{"compound": "TaSbS5", "space_group": "I4mm, No. 107", "method": "DFT-LDA", "density of electronic states g(E) within roughly 0.2 eV on either side of the Fermi level [states/eV per atom]": 0.428}
{"compound": "SnSi2O6", "space_group": "C2, No. 5", "system": "+1% uniaxial strain along [100], other dimensions held", "method": "GGA-PBE", "strain energy Es [meV per atom]": 0.057, "uniaxial stress (+ tensile, − compressive) [GPa]": 0.519}